## trigonal Sn3Au5Ni4 (P3m1, No. 156)
SevenNet-0 (machine-learned potential) results
remark: doubtful: it relaxed to a cell whose proportions differ from the given one's by over 8%
elastic constant C11: 137.8 GPa
elastic constant C12: 136.3 GPa
elastic constant C13: 89.12 GPa
elastic constant C33: 72.97 GPa
elastic constant C44: 8.72 GPa

## Y4AsO4Cl (P2/m), -0.5% uniaxial strain along [010]
PBE0@PBE results
computed Eg: 2.5 eV